DFT results

With PBEsol, we obtain for LuGaB$_{2}$O$_{6}$ in R$\bar{3}$ a cell volume per atom of 9.9 Å³/atom.